Simulation summary

Within ωB97X-D3(BJ), the transition state of the gas-phase protolysis Cu(dmap)2 + HN(CH3)2 → Cu(N(CH3)2)(dmap) + Hdmap (doublet path; Hdmap: 1-dimethylamino-2-propanol, dmap: 1-dimethylamino-2-propoxide) is found to have a Cu-O distance (breaking bond) of 2.11 Å, a Cu-O Mayer bond order (breaking bond) of 0.50, a H-N distance (breaking bond) of 1.34 Å, a H-N Mayer bond order (breaking bond) of 0.36, a Cu-N distance (forming bond) of 2.00 Å and a Cu-N Mayer bond order (forming bond) of 0.63. the reactant complex of the gas-phase protolysis Cu(P(CH3)3)(acac) + HCl → Cu(P(CH3)3)Cl + Hacac (singlet; Hacac: acetylacetone (enol), acac: acetylacetonate) was studied in ωB97X-D3(BJ), where its Cu-O distance (bond that the reaction breaks) equals 1.96 Å, its Cu-O Mayer bond order (bond that the reaction breaks) equals 0.65, its H-Cl distance (bond that the reaction breaks) equals 1.55 Å, its H-Cl Mayer bond order (bond that the reaction breaks) equals 0.60, its Cu-Cl distance (bond that the reaction forms) equals 3.96 Å and its Cu-Cl Mayer bond order (bond that the reaction forms) equals 0.00.